{"compound": "In4S3Se3", "space_group": "Cm", "system": "neutral V_In (site 1 of 4), 30 atoms per supercell", "method": "r2SCAN+D4", "net spin moment of the cell [μB]": 1, "largest spin moment on one atom [μB]": 0.396}
{"compound": "Ga6AlSb7", "space_group": "Cm", "system": "neutral Ga vacancy (site 6 of 6), 42-atom cell", "method": "DFT-PBEsol", "remark": "doubtful", "net spin moment of the cell [μB]": 0.925}
{"compound": "LaCuO3", "space_group": "Ama2", "system": "Nd substituting for La, 1 in 6", "method": "DFT-r2SCAN", "net spin moment of the cell [μB]": 3, "largest spin moment on one atom [μB]": 2.528}
{"compound": "NbAs2 (niobium diarsenide)", "space_group": "C2/m", "system": "Fe_As (8-fold site), 1 of 24 replaced", "method": "r2SCAN0", "net spin moment of the cell [μB]": 1, "largest spin moment on one atom [μB]": 3.270}